{"formula": "bare CoSi2(111), ending in a Si-Co-Si trilayer", "case": "surface Si atom (bonded to 3 Co, and to N of the adsorbate; 0.2 Å above the adsorbate-free surface's top heavy atom) beside intact adsorbed NH, coverage 0.91 per nm²", "xc": "r²SCAN+rVV10", "remark": "a bond of the surface opens", "shortest Si–Co bond length [Å]": 2.32, "longest Si–Co bond [Å]": 2.37, "silicon–nitrogen bond distance to the adsorbate [Å]": 1.99}